Hf2MoN2Ti (#38) was studied in HSE06 hybrid DFT (remark: doubtful: it includes the strain energy of another functional's geometry), where its ΔH_f equals -1.09 eV/atom. Within DFT-LDA, Ag2SrTe2 (#139) is found to have a ΔH_f of -0.67 eV/atom.